r2SCAN meta-GGA predicts that Sr3Hg3Sb4 (I-43d) has a volume of 30 Å³ per atom.